HSEsol predicts that Au substituting for Hg in HgGa2S2Se2 (C2) (1 in 5) has a calculated widest gap near the Fermi level of 1.037 eV, a calculated gap between filled and empty levels of 0.481 eV, a net spin moment of the cell of 1 μB and a largest spin moment on one atom of 0.261 μB.
HSE06+SOC predicts that Ba6PtS5 (#12) has a calculated widest gap near the Fermi level of 3.320 eV and a calculated gap between filled and empty levels of 3.320 eV.